Calculated properties

formula & symmetry & system & theory & remark & substitution energy E_sub [eV] \\
\hline
InGa5P4As2 & #21 & gallium-site tin (site 1 of 3), sublattice concentration 1/10 & DFT-LDA & doubtful: it includes the strain energy of another functional's geometry & 1.39 \\
rock-salt MgSe & Fm-3m & Si substituting for Se, 1 in 27 & DFT (PBEsol) & doubtful & 4.74 \\
Ca-Zn-Ga compound CaZn3Ga & #107 & gallium-site lead, sublattice concentration 1/5 & AM05 & doubtful: it includes the strain energy of another functional's geometry & 0.62 \\
Ni3Au3Te8 (nickel gold telluride) & #166 & gold-site bismuth (6-fold site), sublattice concentration 1/6 & WC & doubtful: it includes the strain energy of another functional's geometry & -0.03 \\